First-principles data

formula; symmetry; system; theory; remark; formation energy [eV]
Cu1 Ga4 In1 O8; F4̄3m, No. 216; neutral oxygen monovacancy (V_O) (next to 1 Cu and 3 Ga), 28-atom simulation cell, with respect to the elemental phases; r2SCAN+rVV10; doubtful: it includes the strain energy of another functional's geometry; 4.56